{"compound": "HgGa₂Si₂Se₂", "space_group": "R-3m, No. 166", "method": "TASK", "computed TASK lowest direct band gap minus fundamental band gap [eV]": 0.06}